{"compound": "V2SiC", "space_group": "P63/mmc", "system": "(10-12) surface", "method": "r²SCAN", "γ_surf [J/m2]": 2.45}
{"compound": "Sm2Si2O7", "space_group": "P21/c", "system": "(010) surface", "method": "r²SCAN", "γ_surf [J/m2]": 0.94}
{"compound": "Hg3 Te4 Zn1 (101)", "space_group": "I-42m", "method": "r²SCAN", "γ_surf [J/m2]": 0.24}
{"compound": "Ag1 Ga1 S4 Sn1 (100)", "space_group": "I-4", "method": "r²SCAN+rVV10", "γ_surf [J/m2]": 0.66}
{"compound": "Sc12Ni6In", "space_group": "Im-3", "system": "(321) surface", "method": "r²SCAN", "γ_surf [J/m2]": 1.44}
{"compound": "CaBe2P2", "space_group": "P-3m1", "system": "(0001) surface", "method": "r²SCAN", "γ_surf [J/m2]": 0.68}
{"compound": "Hg1 In3 Ir1 (110)", "space_group": "Pm-3m", "method": "r²SCAN", "γ_surf [J/m2]": 0.87}
{"compound": "Bi1 Sc1 Se3 (001)", "space_group": "P21/m", "method": "r²SCAN+rVV10", "γ_surf [J/m2]": 0.42}
{"compound": "Sc5AsTe5", "space_group": "C2/m", "system": "(010) surface", "method": "r²SCAN+rVV10", "γ_surf [J/m2]": 0.50}
{"compound": "Ge4Te3Se", "space_group": "R3m", "system": "(11-20) surface", "method": "r²SCAN+rVV10", "γ_surf [J/m2]": 0.44}
{"compound": "Au11 Mn3 (001)", "space_group": "C2/m", "method": "r²SCAN", "γ_surf [J/m2]": 1.19}
{"compound": "Co1 Ga2 Zr6 (10-10)", "space_group": "P-62m", "method": "r²SCAN", "γ_surf [J/m2]": 1.76}